Computed values

SG4 predicts that WCo₂Ga (P4/mmm) has a V/N of 12.1 Å^3/atom. MACE-MPA-0 (machine-learned potential) gives BaZn₂O₃ (Immm) a V/N of 13.9 Å^3/atom. MACE-MPA-0 (machine-learned potential) predicts that A15 Nb₃Sn (Pm3̄n) (uniaxially strained by -2% along [111]) has a lowest zone-centre optic mode frequency (negative when imaginary) of 75.82 cm^-1. Stillinger-Weber (force field) gives Cd₂Zn₃S₂Se₃ (R3m) a bulk modulus B_0 of 67 GPa. SevenNet-l3i5 (machine-learned potential) gives MgCdZn₂S₄ (R3m) a bulk modulus B_0 of 61 GPa. r²SCAN gives Mg₂VTaN₄ (P2/m) (in the unit cell of Mg₂TiTaN₄) a density of states within about 0.2 eV of the Fermi energy of 0.249 states/eV per atom, a spin polarization ratio near the Fermi energy of 73.31 % and a maximum atom-resolved spin moment of 1.464 Bohr magnetons. r²SCAN predicts that Ga₂Al₃N₅ (I4/mmm) (at 4 GPa) has an average lattice thermal conductivity at room temperature of 29.37 W/m-K, a lattice thermal conductivity perpendicular to the c axis at room temperature of 31.91 W/m-K and a lattice thermal conductivity (κ_xx + κ_yy + κ_zz)/3 at room temperature with one isotope per element of 29.60 W/m-K. r²SCAN predicts that Mg₂ZnIn (Cmmm) (in the unit cell of Mg₂AuIn) (remark: doubtful) has a Fermi velocity averaged over the Fermi surface of 10.27 10⁵ m/s.